DFT results

We ran RPBE on HBr adsorbed on bare Nb(110) (coverage 0.81 per nm², intact) (remark: at best metastable, as a reacted form is lower in r2SCAN+rVV10) and found that its min. d(Br–Nb), adsorbate Br to surface Nb is 2.99 Å.